EAM (force field) predicts that CoAg2Cu in No. 187 has a bulk modulus B of 130 GPa.

PBE predicts that In3P2As in No. 156 has a bulk modulus B of 55 GPa.